Simulation summary

At the LC-ωPBE-D3(BJ)/SMD//B3LYP-D4 with no outer waters level, the substitution step from [GeF$_{4}$(OH)(H$_{2}$O)]⁻ to [GeF$_{5}$(H$_{2}$O)]⁻ in water (HF consumed, H$_{2}$O released) (remark: not checked against measurements, and ωB97M-V/SMD's mean absolute error on binding constants is 8.1 log units) shows a log10(K$_{eq}$) at T = 25 °C of 7.0.
According to HSE06-D3(BJ)//r2SCAN+rVV10 with a CCSD(T) cluster correction, the etch step (*O)2(*SiH)SiF + HF(g) → (*O)(*SiH)SiF2 + *OH (HF breaking the Si-O back bond; O inserted in two of its back bonds) on Si(100)-(2×1), with one H on each dimer atom (1.18 nm² cell) (remark: not checked against measurements) has an adsorption energy of the pre-reaction complex (negative if exothermic) of -0.32 eV and a ΔE (separated reactants → product) of -0.41 eV.
At the rev-vdW-DF2 level, Ru in place of one Ni atom 0.3 Å below the Ni/Si-terminated NiSi(111) surface (axes b < a < c) shows a Ru height above the topmost atoms of the clean surface of -0.16 Å, an off-site displacement of Ru of 0.13 Å, a nearest-neighbor Ru–Si distance of 2.30 Å, a nearest-neighbor Ru–Ni distance of 2.70 Å, a QTAIM charge of Ru of -0.93 e and a maximum host-atom displacement Δr$_{max}$ of 0.15 Å.
According to HSE06-D3(BJ)//r2SCAN+rVV10, the reaction Y(Me2amd)* + F* + H(Me2amd)(g) → Y(Me2amd)2* + HF(g) (Me2amd = N,N'-dimethylacetamidinate) at a top Y atom (originally bonded to 8 F) on YF$_{3}$(010) (A = 1.66 nm² per surface cell) (remark: not checked against measurements; a state may be metastable) has a reaction energy of the ligand's uptake of 0.83 eV.
According to rev-vdW-DF2 with spin-orbit coupling, a 4-layer stack of InSe in AbbA BaaB AccA CaaC stacking (sites labeled bottom to top, uppercase for anions and lowercase for cations) (remark: not checked against measurements) has a fraction of the CBM probability density in layer 1 from the bottom of 22 %, a fraction of the CBM probability density in layer 2 from the bottom of 26 %, a fraction of the CBM probability density in layer 3 from the bottom of 28 % and a fraction of the CBM probability density in layer 4 from the bottom of 24 %.
At the r2SCAN+rVV10 level, FE BaTiO$_{3}$ (tetragonal, P4mm, (001) orientation) between the Ni-terminated faces of two NiAl(001) electrodes shorted together (16 cation planes thick, ending in TiO2 below and BaO above, CsCl-type NiAl strained to fit the film, abrupt single-domain model) (remark: not checked against measurements) shows a second in-plane principal strain ε$_{2}$ of the electrode lattice-matched to the film (tension positive) of -1.8 % and a maximum principal strain of the electrode matched to the film (tensile positive) of -1.8 %.
At the transition-state theory on ωB97M(2)//PBE0-D3(BJ) level, the gas-phase reaction MoOCl3 + SiH4 → Mo(O)HCl2 + SiH3Cl (remark: not checked against measurements) shows a log10 of the reaction frequency per molecule (s⁻¹) in 100 Pa of co-reactant at 200 °C of -3.9, a log10 of the reaction frequency per molecule (s⁻¹) in 100 Pa of co-reactant at 300 °C of -2.8 and a log10 of the reaction frequency per molecule (s⁻¹) in 100 Pa of co-reactant at 400 °C of -2.0.
At the transition-state theory on r2SCAN+rVV10 level, an adsorbed Al monomer on two Al monolayers grown pseudomorphically on Ru(0001) (remark: not checked against measurements; the adatom is metastable, as it's lower once it enters or rearranges the surface; the added element's arrangement is assumed) shows a single-path hopping rate in the most favourable direction at 25 °C of 8.5e+10 s⁻¹ and a single-path hopping rate in the most favourable direction at 100 °C of 1.8e+11 s⁻¹.
At the rev-vdW-DF2 level, CCC(C)O adsorbed on Mo(321) shows a closest C(ads)–Mo(surf) contact of 2.05 Å, a closest O(ads)–Mo(surf) contact of 2.18 Å, a largest C-C bond length inside the adsorbate of 1.51 Å and a length of the C–O bond in the adsorbed state of 1.39 Å.
According to HSE06, wurtzite AlN co-doped with Zn (16.7% of cation sites) and Ge (16.7% of cation sites) (stress-free, Al$_{32}$Zn$_{8}$Ge$_{8}$N$_{48}$ SQS supercell, one configuration) (remark: this method missed its lab check) has a calculated bandgap (counting any defect levels) of 3.2 eV.
At the RPBE//rev-vdW-DF2 level, *CH$_{2}$CHCCH → *CHCHCCH + *H over Ir(211) (remark: not checked against measurements) shows a ΔE of reaction with adsorbates at infinite separation of -0.05 eV.
At the r2SCAN with HSE06 band edges level, Zr-site Rh in monoclinic zirconia (space group P2$_{1}$/c) shows a zero-phonon line for electron capture in charge state 0 of 3.20 eV, a Franck-Condon shift d$_{FC}$ for capture of an electron by a center of charge 0 of 0.72 eV, an average phonon energy ⟨ħω⟩ for electron trapping at a defect of charge 0 of 67 meV, a lower bound on the HR factor for electron capture at charge 0 of 10.9, a classical ΔE$_{b}$ for nonradiative electron capture at charge 0 of 2.12 eV and an emission FWHM at 300 K for electron capture in charge state 0 of 0.56 eV.
At the r2SCAN+rVV10 on rescaled r2SCAN geometries level, interstitial Ar in Cu (space group Fm-3m) (Ar takes a site of Cu and pushes that atom out, under 1 bar of Ar, if no compound forms) (remark: not checked against measurements; the small cell strains the interstitial, raising its energy) shows a base-10 logarithm of the solid solubility of argon at 100 °C in atoms per matrix atom of -132.2, a base-10 logarithm of the solid solubility of argon at 400 °C in atoms per matrix atom of -75.7 and a base-10 logarithm of the solid solubility of argon at 800 °C in atoms per matrix atom of -49.4.
At the harmonic transition-state theory on RPBE//rev-vdW-DF2 level, C–N bond scission of adsorbed CN to C* and N* on W(110) shows a log10 of the forward rate constant in s⁻¹ at 200 °C of -2.2, a log10 of the forward rate constant in s⁻¹ at 300 °C of 0.5, a log10 of the forward rate constant in s⁻¹ at 400 °C of 2.4 and a log10 of the reverse rate coefficient in s⁻¹ per surface site at 300 °C, for unit coverages of the reacting species of -4.5.
At the PBEsol on r2SCAN geometries level, Ru on Mo's site in MoN (space group Pnma) (remark: not checked against measurements; the perfect host can distort, which makes this less sure) shows a Ru impurity formation energy, referenced to bulk Ru and bulk Mo of 1.90 eV.
At the DD-PBE0 + transition-state theory with r2SCAN prefactors level, an O vacancy in amorphous In-Ga-Zn oxide (In:Ga:Zn = 3:2:1) (174-atom sample no. 1) (remark: a learned potential made the glass; not checked against measurements; the highest saddle's energy is only estimated) shows a lg(D / cm² s⁻¹) at 100 °C, Fermi level at E$_{C}$, with trapping at charge 0 of -26.7, a lg(D / cm² s⁻¹) at 200 °C, Fermi level at E$_{C}$, with trapping at charge 0 of -21.0, a lg(D / cm² s⁻¹) at 300 °C, Fermi level at E$_{C}$, with trapping at charge 0 of -17.4 and a lg(D / cm² s⁻¹) at 400 °C, Fermi level at E$_{C}$, with trapping at charge 0 of -14.8.
At the B2GP-PLYP-D3(BJ)//ωB97X-D3(BJ) level, the gas-phase dissociative electron attachment e⁻ + Fe(C4H6)(CO) → Fe(C4H6)⁻ + CO (ligand: butadiene) (remark: not checked against measurements; a ground state's spin is unsure) shows a minimum energy thermochemically required for the reaction at 0 K of 1.53 eV.
According to r2SCAN, the Si-rich antiphase boundary on (0 0 1) with displacement vector 1/3[0 0 -1] in C11b WSi2 has a circumradius of the largest empty Delaunay sphere through the nuclei of 1.74 Å.
At the r2SCAN level, wurtzite AlN co-doped with Sr (4.17% of cation sites) and Si (4.17% of cation sites) (zero pressure, one Al$_{44}$Sr$_{2}$Si$_{2}$N$_{48}$ SQS, single-domain state) (remark: not checked against measurements) shows an e$_{33}$ of 1.46 C/m2, an e$_{31}$ of -0.49 C/m2, an e$_{15}$ of -0.35 C/m2 and an effective thin-film piezoelectric coefficient e$_{31}$,f of -0.92 C/m2.
At the r2SCAN+rVV10 level, Co adatom on a free-standing 1H-WS$_{2}$ monolayer with a V_S2 column vacancy (top and bottom S of the same column missing) (relaxed adsorbed position, 79 atoms per periodic cell of the sheet) shows a top filled electronic level, measured from the vacuum level on the side where the atom sits of -5.24 eV and a LUMO energy referenced to vacuum at the atom-bearing face of -4.32 eV.
According to HSE06, an O atom (bonded to 2 Si at 1.63 to 1.65 Å with an angle of 147°; 1.6 Å from the defect's centre; 0.1 Å into the Si from the Si/SiO2 interface at the channel's upper face) at a Si dangling bond (backed by two Si and one O) (charge 0; spin moment 1 μB; 0.6 Å into the Si from the Si/SiO2 interface at the channel's upper face) in a stack of Al-doped HfO$_{2}$/SiO$_{2}$/Si(001) (remark: one small model of the interface) has an O IAO charge (ground state) of -0.89 e.
At the scalar-relativistic r2SCAN level, the As–Tl pair (neutral atoms, isolated) (lowest state identified, spin-unrestricted SCF) shows a net number of unpaired spins at a separation of 0.9 Å of 0.00, a net number of unpaired spins at a separation of 1 Å of 0.00, a net number of unpaired spins at a separation of 1.1 Å of 0.00, a net number of unpaired spins at a separation of 1.2 Å of 0.00, a net number of unpaired spins at a separation of 1.3 Å of 0.00 and a net number of unpaired spins at a separation of 1.4 Å of 0.00.
According to PBEsol, LaPdHg (space group P-62m) (after r2SCAN structural relaxation) has a ρ₀λ product along a (constant mean free path approximation) of 21.8 ×10⁻¹⁶ Ω m², a ρ₀λ product along c (constant mean free path approximation) of 12.0 ×10⁻¹⁶ Ω m² and a constant-mean-free-path ρλ (harmonic mean over the three principal axes) of 17.1 ×10⁻¹⁶ Ω m².
At the transition-state theory on rev-vdW-DF2//r2SCAN+rVV10 level, the reaction O-H* + HfCl4 → O-HfCl3* + HCl at a full inhibitor layer of (dimethylamino)trimethylsilane (bound by SiMe3(NMe2) + H* → SiC3H9* + C2H7N; 2.5 per nm²), less one molecule per cell, on a-HfO$_{2}$ (6.7 OH/nm²) (10 Pa gas pressure, 1.19 nm² cell) (remark: not checked against measurements; from a constrained structure, not a true saddle; one patch of a glass that a learned potential made; other bonds change too; the products lie above the transition state; with estimated vibrations) shows a log10(r$_{net}$ / s⁻¹) per site at 150 °C, competing reactions neglected of -2.2, a log10(r$_{net}$ / s⁻¹) per site at 250 °C, competing reactions neglected of 0.7 and a log10(r$_{net}$ / s⁻¹) per site at 350 °C, competing reactions neglected of 2.7.